r2SCAN predicts that Cl substituting for Si at the coincidence interface of tetragonal MoSi2(110) with TiN(001) (substituting for Si 1.4 Å from the interface plane, one solute atom per 1.06 nm², matched at 6:12 surface cells, rotated by 1.7°, TiN strained by 2.7% and -3.8%) (remark: not checked against measurements; an idealized interface, with no sites tried inside the TiN) has a segregation energy from a substitutional site in bulk MoSi2 (negative if bound) of -2.75 eV.